Crystal  Case  Functional  Remark  Smallest eigenvalue of the static dielectric tensor  Middle principal value of the diagonalised static permittivity tensor  Static relative permittivity εr (maximum principal value)
RP-phase Sr5Ti4O13 with 2 Zr_Ti per 2 f.u.  lowest arrangement found, stress-free, space group Cc, the ideal Ruddlesden-Popper cell's axes a ≤ b, single domain at 0 K and fixed strain  DFT (LDA)  the same calculation in r2SCAN+rVV10 missed its lab check; the cell is polar, so this may be a frozen ferroelectric's response  33.4  143  151
perovskite SrTiO3:Ca,Zr (4 Ca_Sr + 4 Zr_Ti per 8 f.u.)  single quasirandom supercell, lattice fixed at its zero-stress parameters, P1 symmetry, a ≤ b ≤ c in pseudocubic notation, single-domain state at 0 K  r2SCAN+rVV10 with PBEsol's Born charges and ε∞  this method missed its lab check; the perovskite cell's tilts and polarity may come from its cation order; the cell is polar, so this may be a frozen ferroelectric's response; omits the quantum motion that keeps real SrTiO3 non-polar  51.2  54.4  107
perovskite SrHfO3 with 2 Er for Hf and 1 O vacancy in 8 formula units  lowest arrangement found, stress-free, space group Pm, pseudocubic axes a ≤ b ≤ c, single domain at 0 K and fixed strain  DFT-PBEsol  the same calculation in r2SCAN+rVV10 missed its lab check  24.4  27.2  33.3
rutile TiO2 with 1 Ti replaced by B and 1 interstitial hydrogen in a supercell of 16 formula units  minimum-energy configuration among those tried, relaxed to σ = 0, SG P1, ideal rutile axes a ≤ b, one domain, 0 K, constant strain  DFT (LDA)  the same calculation in r2SCAN+rVV10 missed its lab check; the rutile cell can't hold a distortion that may lower it; the cell is polar, so this may be a frozen ferroelectric's response; undoped rutile TiO2 comes out much too soft  93.2  110  154
perovskite SrZrO3 with 1 Zn for Zr and 2 Ta for Zr in 8 formula units  lowest arrangement found, stress-free, space group P-1, pseudocubic axes a ≤ b ≤ c, single domain at 0 K and fixed strain  DFT-PBEsol  the same calculation in r2SCAN+rVV10 missed its lab check  36.3  39.0  50.8
BaTiO3 perovskite with 1 Ba→K and 1 Ti→Ta substitutions per 8 formula units  one quasi-random cell, stress-free, space group Cm, pseudocubic axes a ≤ b ≤ c, single domain at 0 K and fixed strain  DFT-PBEsol  the same calculation in r2SCAN+rVV10 missed its lab check; the cell is polar, so this may be a frozen ferroelectric's response  39.3  61.8  64.4
perovskite LaLuO3  (111) film at 0% biaxial strain, space group Pnma, pseudocubic axes a ≤ b ≤ c, single domain at 0 K and fixed strain  DFT-PBEsol  not checked against measurements  26.4  29.6  37.6
perovskite BaTiO3:Sr,Zr (2 Sr_Ba + 2 Zr_Ti per 8 f.u.)  one quasi-random cell, stress-free, space group Cm, pseudocubic axes a ≤ b ≤ c, single domain at 0 K and fixed strain  r2SCAN+rVV10 with PBEsol's Born charges and ε∞  this method missed its lab check; the cell is polar, so this may be a frozen ferroelectric's response  27.8  53.0  53.4